When Li at the Ga position (Li<sub>Ga</sub>) (5-fold site) in Sr<sub>2</sub>MgGa<sub>3</sub>Al<sub>4</sub> (space group C222) (1-in-9 replacement) is calculated with r2SCAN+D3(BJ), the substitution energy is 0.96 eV.

When As at the N position (As<sub>N</sub>) in zinc cyanamide (space group C2) (1-in-16 replacement) is calculated with DFT (PBEsol), the substitution energy is 2.40 eV.

We ran SG4 on Sr at the Ba position (Sr<sub>Ba</sub>) in BaSbAs (space group P2<sub>1</sub>/m) (1-in-8 replacement) (remark: doubtful: it includes the strain energy of another functional's geometry) and found that its substitution energy is 0.21 eV.

We ran DFT (r2SCAN) on Ag at the Ru position (Ag<sub>Ru</sub>) in Ta<sub>6</sub>VRu (space group I4/mmm) (1-in-4 replacement) and found that its substitution energy is 2.61 eV.

We ran DFT (r2SCAN) on Au substituting for Pb (site 4 of 7) in Pb7S3SeTe3 (space group Cm) (1 in 21) and found that its substitution energy is 2.30 eV.

When Pb at the Ta position (Pb<sub>Ta</sub>) (next to 6 C) in TaNbCN (space group P3m1) (1-in-12 replacement) is calculated with hybrid DFT (HSE06), the substitution energy is 8.94 eV.

When Hf at the Sc position (Hf<sub>Sc</sub>) in MgScCrS<sub>4</sub> (space group Imma) (1-in-4 replacement) is calculated with r2SCAN+rVV10, the substitution energy is 1.17 eV.

When Cd at the Au position (Cd<sub>Au</sub>) in Cs<sub>5</sub>AuAs<sub>2</sub> (space group R-3m) (1-in-4 replacement) is calculated with PET-OMat-S (machine-learned potential), the substitution energy is 0.92 eV.